| Compound | Space group | Method | Remark | Average distance from the Ga site to its 4 nearest neighbors [Å] |
|---|---|---|---|---|
| Ga4PSb2As | Pm, No. 6 | GGA-PBEsol | - | 2.526 |
| Sn2GeGa5 | P3m1, No. 156 | r²SCAN | doubtful: two programs disagree under PBEsol | 2.632 |
| Ga4P2AsSb | Cm | GGA-PBEsol | - | 2.453 |
| Ga2TeSe | Cm | PBE+D3(BJ) | - | 2.546 |